Computed values

Compound & Symmetry & System & Functional & Remark & CBM depth below vacuum [eV] & experiment \\
\hline
monoclinic B$_4$N$_3$P & No. 8 & (0 1 0) surface, 5.5-Å-thick slab & r2SCAN & doubtful: the cells may differ in a second way, such as a distortion that only some of them made, so their differences needn't come from the stated change & 2.77 & - \\
tetragonal CdCl$_2$ & No. 115 & free-standing 2D crystal, 4-layer stack & PBEsol+D3(BJ) & - & 4.46 & - \\
InAlSb2 & I-42d & (110) surface, 6.7 Å film & revPBE+D3(BJ) & - & 4.35 & - \\
rhombohedral AsSbSTe$_2$ & No. 160 & free-standing 2D crystal, 2-layer stack & LDA & doubtful & 4.42 & - \\
ordered Cs$_{0.5}$K$_{0.5}$Br & - & (11$\bar{2}$0) slab, thickness ≈ 7 Å, Na substituted for the outermost Cs & PBE0@PBE & - & 1.58 & - \\
Bi2Sb2Se3Te3 & - & neutral Te vacancy (next to 3 Sb) in a sheet, 20-atom cell & LDA & doubtful & 4.96 & - \\
Bi4Se3Te3 & P2/m & sheet, 2 layers & PBE+D4 & - & 4.70 & - \\
rhombohedral ordered PbS$_{0.5}$Se$_{0.5}$ & No. 166 & (11$\bar{2}$0) surface, 8.6-Å-thick slab & PBE & - & 3.41 & - \\
BiSbSeTe2 & P21/m & sheet, 2 layers & PBE & - & 4.45 & - \\
low cristobalite (SiO$_2$) & - & (1 0 0) surface, 5.1-Å-thick slab & HSE06 & - & 2.46 & SiO2 (amorphous): electron affinity 0.9 eV (298 K) \\
zinc-blende SnC & - & (1 1 0) surface, H-capped slab of thickness 9.0 Å & LDA & - & 2.98 & - \\
tetragonal ReAgO$_4$ & No. 88 & (0 0 1) surface, 8.7-Å-thick slab & PBE & - & 5.06 & - \\
In2AlSbAs2 & P3m1 & (11-20) surface, 8.7 Å film & PBE & - & 3.95 & - \\
Sn2Ge3 & C2/m & (100) surface, 6.2 Å film, hydrogen-capped & vdW-DF-C09 & - & 3.64 & - \\
InGaAs2 & Cm & (010) surface, 6.2 Å film & PBEsol & - & 4.70 & - \\
rhombohedral Sb$_2$Se$_2$Te & No. 160 & free-standing 2D crystal, 2-layer stack & r2SCAN+rVV10 & doubtful & 5.15 & - \\
orthorhombic ordered In$_{0.5}$Al$_{0.5}$N & No. 31 & (1 0 0) surface, 6.6-Å-thick slab & HSE06@PBE & - & 3.97 & - \\
wurtzite ZnS & No. 186 & (11$\bar{2}$0) surface, 7.7-Å-thick slab & r2SCAN & - & 3.21 & ZnS (phase not stated): electron affinity 3.8 eV \\
wurtzite InN & - & (11$\bar{2}$0) surface, 5.4-Å-thick slab & r2SCAN0 & - & 4.24 & InN (P63mc): electron affinity 5.8 eV (approximate) \\
trigonal MgGeN$_2$ & No. 156 & (11$\bar{2}$0) surface, 9.6-Å-thick slab & PBE+D3 & - & 3.84 & - \\
monoclinic Bi$_3$SbTe$_6$ & No. 6 & free-standing 2D crystal, 1L nanosheet & PBEsol+D3(BJ) & - & 4.38 & - \\
CdTe & - & (10$\bar{1}$0) slab, with a thickness of about 12 Å & LDA & - & 4.31 & - \\
monoclinic BiNaO$_2$ & No. 15 & (0 0 1) surface, 4.8-Å-thick slab & PBEsol & - & 2.49 & - \\
chalcopyrite GaAgS$_2$ & No. 122 & (1 1 0) surface, 6.1-Å-thick slab & rSCAN & - & 4.08 & - \\